Simulation summary

Sc3Ni2RhSn3 (P-62m) was studied in r2SCAN meta-GGA, where its formation energy from the elements equals -0.7 eV/atom.